Calculated properties

Compound; Space group; Theory; Result
LuBi3O6; R-3; r2SCAN meta-GGA; "Bader volume averaged over Lu sites 11.8 Å³; Bader volume averaged over Bi sites 20.6 Å³; Bader volume averaged over O sites 15.9 Å³"
Cm(IO3)3; P21/c; r2SCAN meta-GGA; "mean Bader volume per curium atom 16.6 Å³; Bader volume averaged over I sites 17.8 Å³; Bader volume averaged over O sites 15.3 Å³"
V2Bi4O11; P21/c; r2SCAN meta-GGA; "Bader volume averaged over Bi sites 18.5 Å³; Bader volume averaged over V sites 7.3 Å³; Bader volume averaged over O sites 14.3 Å³"
Au6AgLa2; P-3m1; r2SCAN meta-GGA; "Bader volume averaged over La sites 21.2 Å³; Bader volume averaged over Ag sites 17.8 Å³; Bader volume averaged over Au sites 23.4 Å³"
AcIn2CsBr6; R3; r2SCAN+rVV10; "Bader volume averaged over Cs sites 40.5 Å³; Bader volume averaged over In sites 34.1 Å³; Bader volume averaged over Ac sites 26.8 Å³; Bader volume averaged over Br sites 42.6 Å³"
BiKCsO3; C2/c; r2SCAN meta-GGA; "Bader volume averaged over Cs sites 37.3 Å³; Bader volume averaged over K sites 19.9 Å³; Bader volume averaged over Bi sites 18.7 Å³; Bader volume averaged over O sites 18.6 Å³"
SnTeO4; Pnc2; r2SCAN meta-GGA; "Bader volume averaged over Sn sites 10.5 Å³; Bader volume averaged over Te sites 14.6 Å³; Bader volume averaged over O sites 13.7 Å³"
double perovskite MoErSr2O6; -; r2SCAN+U; "Bader volume averaged over Sr sites 16.4 Å³; Bader volume averaged over Er sites 12.2 Å³; Bader volume averaged over Mo sites 9.2 Å³; Bader volume averaged over O sites 13.9 Å³"
Hf2TiGa; P4/mmm; r2SCAN meta-GGA; "Bader volume averaged over Hf sites 18.8 Å³; Bader volume averaged over Ti sites 13.9 Å³; Bader volume averaged over Ga sites 22.7 Å³"
GaAuMn4N2; P-6m2; r2SCAN meta-GGA; "Bader volume averaged over Mn sites 10.3 Å³; Bader volume averaged over Au sites 20.7 Å³; Bader volume averaged over Ga sites 18.1 Å³; Bader volume averaged over N sites 10.7 Å³"
MgCr2O7; P21; r2SCAN meta-GGA; "Bader volume averaged over Mg sites 4.9 Å³; Bader volume averaged over Cr sites 7.3 Å³; Bader volume averaged over O sites 16.8 Å³"
Pt2Ba3Sb3; Cmcm; r2SCAN+rVV10; "Bader volume averaged over Ba sites 28.1 Å³; Bader volume averaged over Pt sites 30.1 Å³; Bader volume averaged over Sb sites 35.0 Å³"
InRh2Hf2; P4/mbm; r2SCAN meta-GGA; "Bader volume averaged over Hf sites 13.7 Å³; Bader volume averaged over Rh sites 21.3 Å³; Bader volume averaged over In sites 21.8 Å³"
C10H24Br2GeP2; C2/c; r2SCAN+rVV10; "Bader volume averaged over Ge sites 26.6 Å³; Bader volume averaged over C sites 10.4 Å³; Bader volume averaged over P sites 11.1 Å³; Bader volume averaged over H sites 6.5 Å³; Bader volume averaged over Br sites 37.9 Å³"
La2PdGe2; C2/m; r2SCAN meta-GGA; "Bader volume averaged over La sites 23.6 Å³; Bader volume averaged over Pd sites 23.8 Å³; Bader volume averaged over Ge sites 26.5 Å³"
Bi3SeS3; P21/m; r2SCAN+rVV10; "Bader volume averaged over Bi sites 23.9 Å³; Bader volume averaged over Se sites 28.4 Å³; Bader volume averaged over S sites 31.4 Å³"
Na2GeSiS4; Pmn21; r2SCAN meta-GGA; "Bader volume averaged over Na sites 9.9 Å³; Bader volume averaged over Ge sites 24.4 Å³; Bader volume averaged over Si sites 6.0 Å³; Bader volume averaged over S sites 35.1 Å³"
Pd2Pt3Zn2; C2/m; r2SCAN meta-GGA; "Bader volume averaged over Pd sites 15.0 Å³; Bader volume averaged over Pt sites 16.8 Å³; Bader volume averaged over Zn sites 10.7 Å³"
CuHPO4; R-3; r2SCAN+U; "Bader volume averaged over Cu sites 10.9 Å³; Bader volume averaged over H sites 1.7 Å³; Bader volume averaged over P sites 2.7 Å³; Bader volume averaged over O sites 14.7 Å³"
L12 Al3Mg; -; r2SCAN meta-GGA; "Bader volume averaged over Mg sites 5.9 Å³; Bader volume averaged over Al sites 21.1 Å³"
InAu2Dy; Fm-3m; r2SCAN meta-GGA; "Bader volume averaged over Dy sites 15.5 Å³; Bader volume averaged over Au sites 24.4 Å³; Bader volume averaged over In sites 19.0 Å³"
Sn4RhS8; R-3m; r2SCAN meta-GGA; "Bader volume averaged over Rh sites 14.9 Å³; Bader volume averaged over Sn sites 16.3 Å³; Bader volume averaged over S sites 26.1 Å³"
CoHoC; P42/mmc; r2SCAN meta-GGA; "Bader volume averaged over Ho sites 15.0 Å³; Bader volume averaged over Co sites 16.5 Å³; Bader volume averaged over C sites 13.3 Å³"
Ba2Si; P-62m; r2SCAN meta-GGA; "Bader volume averaged over Ba sites 32.8 Å³; Bader volume averaged over Si sites 49.1 Å³"
Zn3IrBa; Imma; r2SCAN meta-GGA; "Bader volume averaged over Ba sites 27.7 Å³; Bader volume averaged over Ir sites 26.9 Å³; Bader volume averaged over Zn sites 19.3 Å³"
Al2CuLaSi; I4mm; r2SCAN meta-GGA; "Bader volume averaged over La sites 21.7 Å³; Bader volume averaged over Cu sites 23.2 Å³; Bader volume averaged over Al sites 10.8 Å³; Bader volume averaged over Si sites 26.6 Å³"
Zr6FeN4; Cmcm; r2SCAN meta-GGA; "Bader volume averaged over Fe sites 22.2 Å³; Bader volume averaged over Zr sites 13.4 Å³; Bader volume averaged over N sites 12.8 Å³"
Heusler TiCo2Si; -; r2SCAN meta-GGA; "Bader volume averaged over Co sites 12.3 Å³; Bader volume averaged over Ti sites 8.7 Å³; Bader volume averaged over Si sites 13.4 Å³"
AlZnCsAs2; Cmme; r2SCAN+rVV10; "Bader volume averaged over Cs sites 37.5 Å³; Bader volume averaged over Zn sites 19.2 Å³; Bader volume averaged over Al sites 7.6 Å³; Bader volume averaged over As sites 38.1 Å³"
Rh6YAs4; P-6m2; r2SCAN meta-GGA; "Bader volume averaged over Y sites 14.4 Å³; Bader volume averaged over Rh sites 16.0 Å³; Bader volume averaged over As sites 15.2 Å³"
GaRuY; Pnma; r2SCAN meta-GGA; "Bader volume averaged over Y sites 15.6 Å³; Bader volume averaged over Ru sites 23.6 Å³; Bader volume averaged over Ga sites 17.6 Å³"
Ga5Rh6V; Cmmm; r2SCAN meta-GGA; "Bader volume averaged over V sites 9.7 Å³; Bader volume averaged over Rh sites 16.5 Å³; Bader volume averaged over Ga sites 11.0 Å³"